Simulation summary

Li₂Pb [Fd3̄m] by GGA-PBE => N(E) within ~0.2 eV of E_F 0.450 states/eV per atom
CoSn₂ (cobalt distannide) [I4/mcm], ε_biax = +3% in the (001) plane by r²SCAN => N(E) within ~0.2 eV of E_F 0.444 states/eV per atom, E(ε) − E(0) 23.13 meV/atom, half-trace of the in-plane stress tensor (compression negative) 6.564 GPa
TiMoPt₂Ni₂ [C2/m], ε_biax = +1% in the (001) plane by GGA-PBEsol => N(E) within ~0.2 eV of E_F 0.781 states/eV per atom
Ti₃AlN₄ [P3m1] by WC => N(E) within ~0.2 eV of E_F 0.605 states/eV per atom